Simulation summary

hexagonal lanthanum oxysulphide by DFT-HSE06 => theoretical E_gap 4.11 eV
V3MoB4 (Pmm2) by DFT-r2SCAN => CIE 1976 lightness 78, CIELAB red-green coordinate a* 3, CIELAB b* 7, C* (CIELAB color) 8
tetragonal Ga2InTi6 (No. 136) by DFT-r2SCAN => 3d orbital population per Ti atom (occupied states) 2.9, occupied Ti 3d band centre relative to E_F -1.39 eV, 5s orbital population per In atom (occupied states) 1.1, occupied In 5s band centre relative to E_F -6.30 eV, 5p orbital population per In atom (occupied states) 2.4, occupied In 5p band centre relative to E_F -3.41 eV
La2Pt4Ga3 (Cmce) by DFT-r2SCAN => ΔH_f -1.05 eV atom⁻¹
LuCuB5O10 (Ibam) by DFT-r2SCAN => hole effective density of states (Nv) at 300 K 2.4e+20 cm^-3, energy offset ΔE to the next same-spin valence band 0.04 eV, ΔE to VB top of opposite spin 0.23 eV
monoclinic HfLi4S4 (No. 12) by DFT-HSE06 => theoretical E_g (direct) 2.32 eV, bandgap calculated with spin–orbit coupling (SOC) 2.32 eV, theoretical minimum vertical band gap in the presence of SOC 2.32 eV
orthorhombic La2Ge3Si (No. 25) by DFT-r2SCAN => theoretical E_gap 0.00 eV
tetragonal AlNi4La2Si3 (No. 115) by DFT-r2SCAN => average Bader volume of La 19.9 Å3, average Bader volume of Ni 16.2 Å3, average Bader volume of Al 8.7 Å3, average Bader volume of Si 16.8 Å3
tetragonal Be3ZnO4 (No. 121) by GW (G₀W₀@r2SCAN) => theoretical E_g (direct) 7.55 eV, VBM quasiparticle weight Z 0.81, quasi-particle pole strength at the conduction band bottom 0.85, bandgap calculated with spin–orbit coupling (SOC) 7.55 eV, theoretical minimum vertical band gap in the presence of SOC 7.55 eV
trigonal In2Zn2Au4Ba3 (No. 164) by DFT-r2SCAN => unscreened Drude plasma frequency ħω_p 3.71 eV, minimum principal-axis bare plasma energy ħω_p,min 2.26 eV, first (lowest) plasmon energy 7.56 eV, −Re(ε)/Im(ε) at a wavelength of 633 nm 0.51, total solar absorptance of an opaque surface 39 %, daylight transmission at 10 nm thickness 36 %
monoclinic MoBa3NaO6 (No. 15) by r2SCAN+U => theoretical E_gap 1.07 eV
tetragonal Sc4La5Ge4 (No. 87) by DFT-r2SCAN => atomic volume 27.0 A^3/atom
monoclinic PuAgKBr5 (No. 15) by r2SCAN+U => ΔH_f -1.59 eV atom⁻¹
tetragonal Ga2YLa2 (No. 127) by DFT-r2SCAN => atomic volume 28.7 A^3/atom
tetragonal Pt6PdRh (No. 123) by DFT-r2SCAN => J_s 0.38 T, spin polarization at E_F -7 %
orthorhombic IrRh5Ti2 (No. 38) by DFT-r2SCAN => CIE 1976 lightness 84, CIELAB red-green coordinate a* -2, CIELAB b* -3, C* (CIELAB color) 4